Computed values

| compound | symmetry | functional | calculated min. direct gap [eV] |
|---|---|---|---|
| Ga3 In2 P4 Sb1 | Cm | r2SCAN0 | 2.314 |